DFT-r2SCAN run on AgMg19Ge20N40 (P1) (remark: the magnetic order is undecided) finished: magnetization M = 0.01 μ_B/atom
r2SCAN+rVV10 run on LiScS2 (R-3m) finished: volume per atom = 17.7 Å³/atom
DFT-r2SCAN run on MgMn2Fe4Sn6 (Cmmm) finished: mass density = 7.72 g/cm^3, E_coh = 3.55 eV atom⁻¹, density of states at the Fermi energy = 0.517 per eV per atom
DFT-r2SCAN run on LaCuSb2(110) surface (I4/mmm) finished: surface energy σ = 0.81 J/m2